compound; symmetry; method; result
Sc3MoB7; Cmcm; DFT (r2SCAN); "ε_2 at 0.5 eV excluding the intraband (Drude) term 57; ε_2 at 0.75 eV excluding the intraband (Drude) term 27; ε_2 at 1 eV excluding the intraband (Drude) term 29; ε_2 at 1.25 eV excluding the intraband (Drude) term 24; ε_2 at 1.5 eV excluding the intraband (Drude) term 17; ε_2 at 2 eV excluding the intraband (Drude) term 16"
triclinic WRh5Ir4; P1; DFT (r2SCAN); "ε_2 at 3 eV excluding the intraband (Drude) term 21; ε_2 at 5 eV excluding the intraband (Drude) term 6.7"